Calculated properties

Within transition-state theory on rev-vdW-DF2//r²SCAN+rVV10 (no better than guessing on published processes), the initial uptake of (cyclopentadienyl)tris(dimethylamido)hafnium after the inhibitor pyrrole (100 Pa; a full layer wherever it stays) on pristine Cu(111) compared to a-HfO2 with a surface OH density of 6.7 per nm² (precursor at 10 Pa) (remark: this method missed its lab check on sticking probabilities; first steps on ideal surfaces, not a film's selectivity; one patch of a glass that a learned potential made; this approach missed its lab check on selectivity; uptake on Cu(111) is rough; uptake on HfO2 is rough) is found to have a base-10 logarithm of the uptake rate on Cu(111) relative to HfO2 at 150 °C of -1.6.
gaseous CH2=CMeCOOMe (name: methyl methacrylate) was studied in r²SCAN-D4//ωB97X-D3(BJ) (remark: not checked against measurements; the ion is at best metastable), where its vertical electron detachment energy of the anion equals 0.32 eV.
Within PBEsol ΔSCF on HSE06 geometries, a Si atom (bonded to 2 O at 1.63 to 1.77 Å with an angle of 102°; 3.3 Å from the defect's centre; 2.5 Å into the amorphous SiO2 from the interface) at interstitial Hf (charge +2; 1.0 Å into the amorphous SiO2 from the interface) in a stack of m-HfO2(001) on a-SiO2 (remark: atoms' shifts narrowly missed their lab check; one small model of the interface; includes a wider rearrangement of the stack; atoms move off their sites; a final state kept from drawing electrons into an empty level; the frozen core made Si's shifts 12% too large in test molecules) is found to have a Si 2p binding energy shift relative to the average inside the defect-free amorphous SiO2 of -0.55 eV, an initial-state (IS) core-level shift ΔEIS of Si 2p, with the mean binding energy inside the defect-free amorphous SiO2 taken as zero of -0.07 eV and a core-hole screening part of the silicon 2p XPS peak shift from the mean position inside the defect-free amorphous SiO2 layer of -0.48 eV.
the neon–cesium neutral-atom pair in isolation (lowest electronic state found, spin-unrestricted) was studied in scalar-relativistic r²SCAN (remark: the basis may hold a barely bound electron too tightly), where its N↑ − N↓ at 0.35 Å separation equals 1.
Within PBEsol on r²SCAN+rVV10 geometries, an m-ZrO2 (100) slab in vacuum (P21/c, 6 cation layers) (at -1.5% biaxial strain, bare) (remark: not checked against measurements) is found to have an E_surf (mean of both faces, relative to the equally strained crystal) of 1.65 J/m2, a relative energy (unstrained monoclinic P21/c bulk taken as zero) of 474.3 meV per cation, an energy of the equally strained parent crystal relative to the unstrained bulk monoclinic (P21/c) phase of 14.1 meV per cation and an absolute difference in E_vac between the top and bottom surfaces of 0.00 eV.
the reaction AlH(CH3)2F* → AlH(CH3)2* + F* on Al-terminated γ-TiAl(110) was studied in rev-vdW-DF2 (remark: this method missed its lab check), where its activation barrier relative to the adsorbed reactant equals 0.52 eV.
the gas-phase reaction Rh(EtCp)(cod) → Rh(CH3)(cod) + cyclo[C(CH2)CHCHCHCH] (cod: 1,5-cyclooctadiene) was studied in PBE0-D3(BJ) (remark: not checked against measurements), where its ΔH_rxn at 298 K equals 322.0 kJ mol⁻¹ and its ΔrS at 298 K, 1 bar equals 204 J/(mol K).
(Sr, F) co-doped rutile TiO2 with 1 Sr replacing Ti and 2 F replacing O in 16 formula units (lowest arrangement found, stress-free, space group P1, the ideal rutile cell's axes a ≤ b) was studied in LDA (remark: not checked against measurements; the rutile cell can't hold a distortion that may lower it; undoped rutile TiO2 comes out much too soft; includes local shifts around the defects), where its average polar displacement of Ti along a equals 0.002 Å, its average polar displacement of Ti along b equals 0.027 Å and its mean polar displacement Δ_Ti along c equals 0.000 Å.
Within ωB97M-V//ωB97X-D3(BJ), loss of Cl⁺ from gas-phase AlCl3(CO)⁺ leaving neutral AlCl2(CO) (remark: not checked against measurements) is found to have a dissociation energy (T = 0 K) of 7.25 eV.
A Ga atom (neighbours O at 1.82, 1.88 and 1.92 Å; nearest metal Zn at 3.17 Å; 1.9 Å from the defect) with the most spin in its sphere at an O vacancy (charge +1; the missing O was bonded to 1 In, 1 Ga and 1 Zn; nearest metals Ga at 1.9 Å, Zn at 2.3 Å, In at 2.5 Å, Ga at 3.2 Å and Zn at 3.2 Å) in amorphous indium gallium zinc oxide with an atomic ratio of In:Ga:Zn = 1:2:1 was studied in LAK on r²SCAN geometries (remark: a learned potential made the glass; this form is never the stable one in HSE06), where its local s spin magnetization inside the PAW sphere equals 0.105 electrons, its on-site p spin magnetisation within the PAW radius equals 0.081 electrons and its on-site d spin population (PAW sphere) equals 0.006 electrons.
Within harmonic transition-state theory on RPBE//rev-vdW-DF2, the surface reaction CH3C(C)CH2* + O* ⟶ CH3C(C)CH* + OH* on the Mo(110) slab is found to have a base-10 logarithm of the per-site forward rate constant in s⁻¹ at 200 °C and unit coverages of 0.1, a base-10 logarithm of the per-site forward rate constant in s⁻¹ at 300 °C and unit coverages of 2.3, a base-10 logarithm of the per-site forward rate constant in s⁻¹ at 400 °C and unit coverages of 3.9 and a log10 of the reverse rate constant in s⁻¹ at 300 °C, per site at unit coverages of 7.1.
Within B3LYP-D4/C-PCM with no outer waters, aqueous [Ta(NH2O)(OH)4(H2O)] (distorted pentagonal bipyramidal, singlet, ligand bound by 1 O on N and 1 amine N; ligand, in any protonation state: hydroxylamine) is found to have a distance from the most positive H to its bonded O atom of 0.972 Å, a zero-point energy (ZPE) of 283.6 kJ mol⁻¹ and a tantalum coordination number (CN) of 7.